{"compound": "amorphous WO3 (a proxy for native W oxide) versus amorphous HfO2 at OH surface densities of 4.1 and 6.7 nm⁻² respectively", "system": "initial uptake of tetrakis(dimethylamido)hafnium after the inhibitor bis(dimethylamino)dimethylsilane (100 Pa; a full layer wherever it stays), precursor at 10 Pa", "method": "transition-state theory on rev-vdW-DF2//r2SCAN+rVV10 (no better than guessing on published processes)", "remark": "this method missed its lab check on sticking probabilities; first steps on ideal surfaces, not a film's selectivity; one patch of a glass that a learned potential made; the limits are for a further step that takes 1 s or no time; this approach missed its lab check on selectivity; uptake on HfO2 is rough; uptake on oxidised W is rough", "lower limit of log10 of the uptake rate on oxidised W over that on HfO2 (150 °C)": -8.6, "lower limit of log10 of the uptake rate on oxidised W over that on HfO2 (250 °C)": -6.6, "lower limit of log10 of the uptake rate on oxidised W over that on HfO2 (350 °C)": -5.3, "upper limit of log10 of the uptake rate on oxidised W over that on HfO2 (150 °C)": -1.0, "upper limit of log10 of the uptake rate on oxidised W over that on HfO2 (250 °C)": -0.4, "upper limit of log10 of the uptake rate on oxidised W over that on HfO2 (350 °C)": 0.0}